First-principles data

LaYIn2O6 [P3m1]; LAK; E_f -2.78 eV/atom
β-AlPt; PET-OMat-S (machine-learned potential); E_f -0.94 eV/atom; vs measured: AlPt (P213): formation enthalpy -47.95 kcal/mol, or -1.04 eV/atom (298 K)